{"formula": "a-InGaZnO (In:Ga:Zn = 1:1:4)", "case": "O atom (bonded to 1 In, 1 Ga and 1 Zn at 1.86 to 2.09 Å), pristine, quenched model 5", "xc": "HSE06 on r²SCAN geometries", "remark": "such values missed their lab check; a learned potential made the glass", "¹⁷O quadrupole coupling C_Q (eQV_zz/h) [MHz]": 3.75}
{"formula": "amorphous Ga-Zn-O with Ga:Zn = 1:1", "case": "O atom (bonded to 1 Ga and 3 Zn; 2.73 Å from the defect) (the higher in coupling of 2 such) at an O vacancy (charge +2; the missing O was bonded to 2 Ga and 2 Zn; nearest metals Ga at 1.8 Å, Ga at 2.0 Å, Zn at 2.1 Å, Zn at 2.6 Å and Zn at 3.4 Å)", "xc": "HSE06 on r²SCAN geometries", "remark": "such values missed their lab check; a learned potential made the glass", "¹⁷O quadrupole coupling C_Q (eQV_zz/h) [MHz]": -2.72}
{"formula": "β-phase Si3N4(0001) at coverages of 6.0 NH2 nm⁻² and 6.0 NH nm⁻²", "case": "reaction N-Zr(NMe2)3* + NH3 + NH3 → N-Zr(NH2)(NMe2)2* + HNMe2 + NH3 (co-reactant's ligand exchange; following N-H* + Zr(NMe2)4 → N-Zr(NMe2)3* + HNMe2; the grafted Zr is bonded to one NH and one NH2 of the surface), simulation box cross-sectional area: 1.50 nm2", "xc": "HSE06-D3(BJ)//r²SCAN+rVV10 with a ωB97M-V cluster correction", "remark": "not checked against measurements", "overall reaction energy ΔE (isolated reactants → isolated products) [eV]": 0.20, "E(adsorbed products before desorption) − E(separated reactants) [eV]": -0.68, "desorption energy of the two gas-phase products [eV]": 0.88}
{"formula": "Ti5Si3", "sg": "P6_3/mcm", "case": "hydrogen trapped by the silicon vacancy", "xc": "r²SCAN", "remark": "not checked against measurements", "log10 of the vacancy-to-host-atom ratio at which half of the hydrogen is trapped at 100 °C": -5.8, "log10 of the vacancy-to-host-atom ratio at which half of the hydrogen is trapped at 400 °C": -3.6, "log10 of the vacancy-to-host-atom ratio at which half of the hydrogen is trapped at 800 °C": -2.6}
{"formula": "fluorinated α-Al2O3(0001), with 10.2 F per nm²", "case": "ligand transfer F* + AlCl2(CH3) → Cl* + AlFCl(CH3), which hands Cl to a top Al atom (originally bonded to 2 O and 2 F), 1.37 nm² cell", "xc": "ωB97M-V//r²SCAN+rVV10", "remark": "not checked against measurements; the starting site has a lower form", "energy of the most stable bound configuration located relative to reactants at infinite separation [eV]": -1.96, "ΔE (most strongly bound state found → separated products) [eV]": 1.89}
{"formula": "Al(C2H5)(CH3O)(ads) → Al(C2H5)(ads) + CH3O(ads) on Al-terminated ZrAl3-type ZrAl3(110)", "xc": "RPBE//rev-vdW-DF2", "remark": "this method puts whole depositions too far uphill", "ΔE_rxn (species adsorbed separately) [eV]": 0.06}
{"formula": "the reaction Cu(hfac)(cod)(g) + SiH4(g) → Cu(s) + SiH3OC(CF3)(CHC(CF3)(O))(g) + cod(g) + 1/2 H2(g)", "case": "cod: 1,5-cyclooctadiene, hfac: hexafluoroacetylacetonate", "xc": "ωB97M(2) with measured sublimation enthalpies", "remark": "the same calculation in ωB97M-V missed its lab check", "298 K reaction enthalpy [eV]": 0.09}
{"formula": "the reaction CH3CCH* → CH3CC* + H* on Co/Si-terminated CoSi2(110)", "xc": "harmonic transition-state theory on optB88-vdW//rev-vdW-DF2", "remark": "the same calculation in rev-vdW-DF2 missed its lab check on barriers", "log10 of the forward rate coefficient in s⁻¹ at 200 °C": -4.2, "log10 of the forward rate coefficient in s⁻¹ at 300 °C": -1.1, "log10 of the forward rate coefficient in s⁻¹ at 400 °C": 1.1, "log10 of the backward rate constant in site⁻¹ s⁻¹ at 300 °C and unit coverages": 5.5, "log10 of the reactive sticking coefficient at 300 °C": 0.0}
{"formula": "Si(CH3)3(OH)* dissociation into Si(CH3)3* and OH* on W(110)", "xc": "harmonic transition-state theory on r²SCAN+rVV10//rev-vdW-DF2", "remark": "the same calculation in rev-vdW-DF2 missed its lab check on barriers", "log10 of the forward rate coefficient in s⁻¹ at 200 °C": 5.6, "log10 of the forward rate coefficient in s⁻¹ at 300 °C": 6.6, "log10 of the forward rate coefficient in s⁻¹ at 400 °C": 7.3, "log10 of the backward rate constant in site⁻¹ s⁻¹ at 300 °C and unit coverages": 0.3, "log10 of the reactive sticking coefficient at 300 °C": -0.3}
{"formula": "wurtzite GaN", "case": "F_{i}-Va_{Ga} associate, total spin moment of 1 μB in the -1 charge state and 0 μB in the -2 charge state", "xc": "HISS", "remark": "such values missed their lab check", "reorganisation energy λ for q = -1, starting at the q = -2 equilibrium geometry [eV]": 0.74, "electron–phonon coupling strength (Huang–Rhys factor) in charge state -1, from the geometry of charge state -2": 18, "effective harmonic phonon energy of the q = -1 potential energy curve in the -1/-2 configuration coordinate diagram [meV]": 35, "reorganisation energy λ for q = -2, starting at the q = -1 equilibrium geometry [eV]": 0.76, "electron–phonon coupling strength (Huang–Rhys factor) in charge state -2, from the geometry of charge state -1": 18, "effective harmonic phonon energy of the q = -2 potential energy curve in the -1/-2 configuration coordinate diagram [meV]": 37}
{"formula": "P42/mnm phase of SnO2 containing 1.1×10²¹ iodine atoms per cm³ in place of 2.08% of its oxygen atoms", "case": "periodic array of neutral dopants, undoped r2SCAN lattice, site symmetry m, no SOC", "xc": "HSE06 on r²SCAN geometries", "remark": "this method missed its lab check; another form is close in energy, and other methods may prefer it", "absorption-edge blueshift of the pristine host in the rigid-band approximation (RBA) at equivalent electron doping [eV]": 1.510, "rigid-band electron optical effective mass of the undoped host at equal carrier density [mₑ]": 0.386, "unscreened ħω_p (undoped host, rigid bands, same electron concentration) [eV]": 2.03}
{"formula": "oxygen vacancy (V_O) close to the interface between amorphous SiO2 and amorphous InGaZnO4 (model 2)", "case": "1.8 Å into the amorphous SiO2 from interface 1, total charge 0, reaction: among the atoms of Si-Si + NH3, a step that breaks Si-H and N-H and forms Si-H and N-H", "xc": "r²SCAN", "remark": "one path at one site in one model; a more direct path may be much lower; more than one step, with one saddle converged; only one step of a longer route, starting from an intermediate; only H's modes are counted, with one too many at the saddle; not checked against measurements", "zero-point energy correction to the forward activation energy, with hydrogen [eV]": 0.085, "change in forward barrier height due to zero-point energy, deuterated [eV]": 0.060, "zero-point contribution to the barrier of the back reaction with hydrogen [eV]": 0.081, "change in reverse barrier height due to zero-point energy, D case [eV]": 0.058, "ZPE correction to ΔE_rxn with ordinary hydrogen (protium) [eV]": 0.004, "ZPE correction to the reaction energy (D) [eV]": 0.003}
{"formula": "gaseous BH2(NiPr2)", "case": "name: (diisopropylamino)borane", "xc": "ωB97M-V//ωB97X-D3(BJ)", "contribution of nitrogen 2p atomic orbitals to the molecular orbital that loses an electron on vertical ionization [%]": 58, "contribution of carbon 2p atomic orbitals to the molecular orbital that loses an electron on vertical ionization [%]": 19, "contribution of boron 2p atomic orbitals to the molecular orbital that loses an electron on vertical ionization [%]": 15, "r_rms of the orbital vacated on vertical ionisation [angstrom]": 1.6}
{"formula": "one P atom on a free-standing trigonal-prismatic (1H) MoS2 monolayer with one missing S in each face at the closest possible spacing", "case": "saddle-point configuration for penetration", "xc": "r²SCAN+rVV10", "remark": "bonds of the sheet break open", "d_⊥ from the sheet midplane [angstrom]": 0.00, "P Bader charge [e]": -0.57, "atomic magnetic moment of P, integrated over the PAW sphere [Bohr magnetons]": 0.05, "distance from the guest P to the nearest Mo atom in the sheet [angstrom]": 2.20, "maximum displacement of the membrane atoms [angstrom]": 0.61, "energy penalty for distortion of the host sheet [eV]": 3.47}
{"formula": "Pd in place of one Si atom in the top plane of the Ru/Si-terminated CsCl-type RuSi(110) surface", "xc": "RPBE on rescaled rev-vdW-DF2 geometries", "remark": "the same calculation in rev-vdW-DF2 missed its lab check on pure metals", "substitution energy E_sub (Pd on the Si site, elemental solid reference states) [eV]": 1.24, "solute segregation energy (zero at the corresponding site 4.2 Å deep, negative where this site is more stable) [eV]": -1.04}
{"formula": "the reaction Hf(NH3)Br3* → HfBr3* + NH3* on Hf/N-terminated HfN(100)", "xc": "optB88-vdW//rev-vdW-DF2", "remark": "this method puts whole depositions too far uphill", "ΔE_rxn (species adsorbed separately) [eV]": 0.11}
{"formula": "fluorinated monoclinic HfO2(-111) with 18.3 × 10¹⁴ F atoms/cm²", "case": "one impact of a neutral 25 eV He atom, perpendicular incidence, target point 0.1 Å from the highest Hf, line 0.54 Å from F lying 1.8 Å above the top and 0.10 Å from Hf lying at the top, substrate at 0 K", "xc": "r²SCAN molecular dynamics", "remark": "one trajectory, not a mean", "He projectile depth at deepest penetration (from the topmost host atom, positive downward) [angstrom]": -1.60, "closest approach d_min of the incident particle to any F atom [angstrom]": 0.92, "closest approach d_min of the incident particle to any Hf atom [angstrom]": 2.18, "closest approach d_min of the incident particle to any O atom [angstrom]": 1.91, "largest recoil energy imparted to any one oxygen atom of the target [eV]": 0.13, "largest recoil energy imparted to any one hafnium atom of the target [eV]": 0.23}
{"formula": "(001)-oriented Si with an otherwise H-saturated 2×1 surface reconstruction", "case": "reaction GeCl3* + H* → GeCl2* + HCl(g) (elimination from an adsorbed fragment; the group's Cl leaves with the other site's H) at the two atoms of one dimer (Si-GeCl3 and Si-H), simulation box cross-sectional area: 2.36 nm2", "xc": "HSE06-D3(BJ)//r²SCAN+rVV10", "remark": "not checked against measurements; the saddle may be that of another motion", "barrier height ΔE‡ [eV]": 2.74}
{"formula": "Ta diffusion along the Σ5 (210)[001] symmetric tilt grain boundary in fcc Ir", "xc": "RPBE", "remark": "the same calculation in r2SCAN missed its lab check", "substitutional tantalum energy relative to the most stable tantalum state there [eV]": 0.00, "energy of the Ta–vacancy complex on Ir sites above the most stable Ta configuration there [eV]": 1.08, "energy of the Ta interstitial/interstitialcy relative to the lowest-energy Ta configuration there [eV]": 1.49}
{"formula": "IrAl", "sg": "Pm-3m", "case": "Hf migration by the vacancy mechanism, on Al's site, paired with a vacancy of Al", "xc": "PBEsol on r²SCAN geometries", "remark": "not checked against measurements; activation energies built on it missed their lab check", "E_m (3D) [eV]": 3.48, "highest saddle-point energy for solute jumps, relative to the most stable solute–vacancy pair [eV]": 3.48}
{"formula": "4H-SiC", "case": "defect pair of H at an interstitial site and a vanadium dopant on a Si site, at the k site of Si, total magnetic moment 0 μ_B for q = +2 and 1 μ_B for q = +1", "xc": "HISS", "ΔQ (+2/+1) [amu^½ Å]": 1.29, "maximum displacement of any atom between the q = +2 and q = +1 geometries [angstrom]": 0.20}
{"formula": "adsorbate-free AlN(10-10)", "case": "ordered monolayer of the carboxylic acid C7H5F9O2 (R-COOH → RCOO* + H*, R = 1H,1H,2H,2H-perfluorohexyl, H* on a surface anion), 1-molecule cell, 2.16 molecules/nm²", "xc": "r²SCAN+rVV10 on rev-vdW-DF2 geometries", "remark": "not checked against measurements", "energy of reaction per attached molecule starting from the unfunctionalised substrate and the gas (negative if downhill) [eV]": -5.50}
{"formula": "initially unpassivated cubic TaN(100) with oxygen adsorbed to an areal density of 15.6 atoms/nm²", "case": "reaction O(g) → O(surface), periodic surface cell, 0.77 nm² in area", "xc": "RPBE//r²SCAN+rVV10", "remark": "not checked against measurements; a rebuilt layer, which a real surface needn't reach; r2SCAN+rVV10's magnetism here may be an artefact; the slab may be too thin; the starting surface has a lower form", "avg. reaction energy, zero to current coverage [eV]": -6.55}
{"formula": "amorphous In-Ga-Zn oxide (In:Ga:Zn = 2:1:3)", "case": "Zn atom (bonded to 4 O; 3.13 Å from the defect) at an O vacancy holding one H (charge -1; as H on metal; the missing O was bonded to 1 In and 3 Zn; nearest metals In at 1.6 Å, Zn at 2.0 Å, Zn at 2.0 Å, Zn at 2.2 Å and Zn at 3.1 Å)", "xc": "r²SCAN", "remark": "not checked against measurements; a learned potential made the glass; it may ionize in a larger cell; metals trap two of the electrons, and in HSE06 such forms are almost never as stable as charge +1; without the cell's charged background, about 0.2 eV higher per unit of positive charge; with the core hole its sign may differ", "initial-state ΔBE(Zn 1s) vs. the Zn mean in the defect-free film [eV]": -0.10, "Zn 1s binding energy shift without final-state effects, relative to the same atom in the absence of the defect [eV]": 0.22}
{"formula": "MgO", "sg": "Fm-3m", "case": "Zn_{Mg} center, total spin moment of 1 μB in the +1 charge state and 0 μB in the 0 charge state", "xc": "r²SCAN", "remark": "one charge would lose its carrier to a band; from an extrapolated curve; such barriers missed their lab check, and real ones can be far lower", "classical barrier to hole trapping by the defect in charge state 0, from configuration-coordinate curves [eV]": 0.21, "nonradiative hole capture barrier in the Marcus approximation, charge state 0 before capture [eV]": 0.22}
{"formula": "GaAs", "sg": "F-43m", "case": "B substituting for Ga at the As core of the Lomer edge dislocation, Burgers vector 1/2⟨110⟩, line along ⟨110⟩, glide plane (001), core structure: 5/7 ring, one defect per 16.0 Å of line", "xc": "r²SCAN", "remark": "this method missed its lab check in Si; the crystal between the cell's cores is strongly sheared", "defect–dislocation interaction energy, attraction counted as positive, Fermi energy 0.24 eV above the valence band edge [eV]": 0.97, "defect–dislocation interaction energy, attraction counted as positive, Fermi energy 0.37 eV above the valence band edge [eV]": 0.97}
{"formula": "reaction Pt(CH3)2(CO)2* → Pt(CH3)(CO)2* + CH3* on Si-terminated PtSi(011) (axes b < a < c) precovered with 3.8 N(CH3)2 per nm²", "case": "slab area 1.58 × 10⁻¹⁴ cm² per cell", "xc": "harmonic transition-state theory on optB88-vdW//rev-vdW-DF2", "remark": "the same calculation in rev-vdW-DF2 missed its lab check on clean surfaces' barriers; may be too fast, as any rise to the separated fragments isn't counted", "log10 of the forward rate coefficient in s⁻¹ at 200 °C": 8.0, "log10 of the forward rate coefficient in s⁻¹ at 300 °C": 8.9, "log10 of the forward rate coefficient in s⁻¹ at 400 °C": 9.5, "log₁₀ of the reaction probability per gas-surface collision at 300 °C, without blocking by the layer": -3.4}
{"formula": "gas-phase protolysis TaH3Cp2 + HBr → TaH3CpBr + CpH", "xc": "r²SCAN-D4 on a saddle from the learned potential OrbMol-v2", "remark": "not checked against measurements; DFT didn't confirm this saddle", "saddle-point electronic energy relative to the reactant asymptote on the singlet PES (step 1 of 2) [kJ/mol]": 87.7, "saddle-point electronic energy relative to the reactant asymptote on the singlet PES (step 2 of 2) [kJ/mol]": 131.1}
{"formula": "amorphous Ga-Zn oxide (Ga:Zn = 2:1)", "case": "O atom (bonded to 3 Ga; 2.99 Å from the defect) at an O vacancy (charge 0; the missing O was bonded to 3 Ga; nearest metals Ga at 1.4 Å, Ga at 1.5 Å, Ga at 2.8 Å, Ga at 3.4 Å and Ga at 3.6 Å)", "xc": "r²SCAN", "remark": "not checked against measurements; a learned potential made the glass; includes a lasting rearrangement of the glass; with the core hole its sign may differ", "initial-state ΔBE(O 1s) vs. the O mean in the defect-free film [eV]": 0.19, "O 1s binding energy shift without final-state effects, relative to the same atom in the absence of the defect [eV]": -0.35}
{"formula": "NH3* → NH2* + H* on Rh(111) with 1.3 hfac ligands per nm² preadsorbed", "case": "1.57 nm² cell, hfac: hexafluoroacetylacetonate", "xc": "RPBE//rev-vdW-DF2", "remark": "not checked against measurements", "ΔE_rxn (species adsorbed separately) [eV]": 0.61}
{"formula": "boron-doped Si3Ge (P-4m2) containing 1.9×10²⁰ cm⁻³ of substitutional B_Si (0.521% of that sublattice)", "case": "ordered alloy, neutral dopants repeated periodically, site with 4 Si neighbors, r2SCAN lattice constants of the undoped host, site symmetry -42m, SOC neglected", "xc": "TASK on r²SCAN geometries", "remark": "not checked against measurements; another form is close in energy, and other methods may prefer it", "free-hole-to-acceptor ratio p/N_A": 1}
{"formula": "cubic Y2O3", "case": "Hf_{Y} center, charge 0, spin 1/2, on the Y site with 6 O at a mean 2.28 Å, about C1 symmetry, nucleus: O with 1 Hf at 2.06 Å and 3 Y at 2.30 to 2.37 Å, 2.37 Å from the atom with the most spin", "xc": "DD-PBE0 on HSE06 geometries", "¹⁷O isotropic hyperfine coupling constant [MHz]": -17.3, "¹⁷O dipolar hyperfine coupling T (A∥ = a_iso + 2T) [MHz]": -2.80, "quadrupolar coupling constant χ of oxygen-17 [MHz]": -0.95, "spin density integrated over the atom's Voronoi cell [electrons]": 0.060}